Calculated properties

rhombohedral La3Th3PaO13 in R3, no. 146 / the RPA on the bulk modulus (on r2SCAN's orbitals) / B_0 (RPA) 174 GPa
rhombohedral InSnO3 in R-3, no. 148 / r2SCAN meta-GGA / formation energy from the elements -1.51 eV/atom
trigonal Fe2Pd3CuAl6 in P-3m1, no. 164, (0001) facet / r2SCAN meta-GGA / work function 4.43 eV
orthorhombic CdCr3S4 in Pmn21, no. 31, (0 1 0) facet / r2SCAN meta-GGA / specific surface energy 0.26 J m⁻²
hexagonal Co2TiIn in P63/mmc, no. 194 / PBEsol+DMFT at 600 K with a fixed double counting / magnetic-ion character at the poorer band edge in DMFT, set to 0 if gapless or if a wide band determines the gap 0.00 %
BaCaSi in Pnma / HSE06 hybrid DFT / theoretical E_gap 0.66 eV
monoclinic K3Sr5Nb4V4O24 in C2, no. 5 / r2SCAN meta-GGA / bulk modulus K 162 GPa
triclinic B2TeS2 in P-1, no. 2 / r2SCAN+rVV10 / formation energy from the elements -0.37 eV/atom